Task: estimate the v2-sregTM result for a Cd substitutional on In (site 1 of 2) in BIn₄Sb₅ (space group Cm) (1 out of 12).
Answer: near-Fermi-level density of states (DOS, window half-width ≈ 0.4 eV) 0.198 states/eV per atom

Task: estimate the DFT (PBEsol) result for a neutral Mo-on-Rh antisite in WMoRuRh (space group Pmmm) (32-atom cell, from the pure elements).
Answer: E_f 1.58 eV

Task: estimate the HSE06 hybrid DFT result for a neutral In monovacancy (site 1 of 4) in In₅Rh (space group Pmma) (24-site supercell).
Answer: near-Fermi-level density of states (DOS, window half-width ≈ 0.4 eV) 0.368 states/eV per atom

Q: What does DFT (PBEsol) give for the (0001) surface of Ni (space group R-3m) (12.0 Å film)?
A: The workfunction is 5.23 eV.
In experiments on Ni (fcc, Fm-3m), the work function is 5.15 eV.

Q: What does revTPSS give for a (1 0 0)-oriented IO₂PbSb surface (space group Cmcm) (11.5 Å thick film)?
A: The E_vac − E_CBM is 4.48 eV.

Q: What does HSE06 hybrid DFT give for a Cl substitutional on Br in Br₂IK (space group R3̄m) (1 out of 14)?
A: The calculated largest energy gap near the Fermi level is 3.063 eV and the calculated energy separation between the highest filled and lowest empty states is 3.063 eV.

Task: estimate the r2SCAN meta-GGA result for a neutral Bi monovacancy in a sheet of Bi₂F₈Ni (33-site supercell) (remark: doubtful).
Answer: E_vac − E_CBM 7.96 eV

Q: What does DFT (PBEsol) give for Co₂Ga₃HfNi₂ (space group P4̄m2)?
A: The near-Fermi-level density of states (DOS, window half-width ≈ 0.4 eV) is 0.708 states/eV per atom.

Task: estimate the HSE06 hybrid DFT result for a neutral N vacancy (next to 1 Ge, 2 Si and 1 Zr) in ZrGe2Si3N8 (space group Imm2) (28-atom cell, from the pure elements) (remark: doubtful: it includes the strain energy of another functional's geometry).
Answer: E_f 3.43 eV

Q: What does optB88-vdW give for AlMo₂Ti₃ (space group P4/mmm) (remark: doubtful: it includes the strain energy of another functional's geometry)?
A: The ΔEf is -0.25 eV per atom.

Q: What does DFT (PBEsol) give for a neutral K monovacancy in K₃S₄W (space group I4̄3m) (32-site supercell)?
A: The near-Fermi-level density of states (DOS, window half-width ≈ 0.4 eV) is 0.498 states/eV per atom.

Q: What does DFT (PBEsol) give for AgRh₂Y₃ (space group P4/mmm)?
A: The near-Fermi-level density of states (DOS, window half-width ≈ 0.2 eV) is 0.610 states/eV per atom.